[PET-OMat-S (machine-learned potential)] YRuP [P-62m]: formation energy from the elements = -1.09 eV atom⁻¹
[DFT-r2SCAN] Hg3SSeTe [Cm, monoclinic]: density = 7.710 g cm⁻³, average nearest-neighbor distance ⟨dNN⟩ = 2.634 Å, cell parameter a = 14.61 Å, b lattice parameter = 4.409 Å, length of lattice vector c = 6.202 Å, conventional-cell β = 115.0 °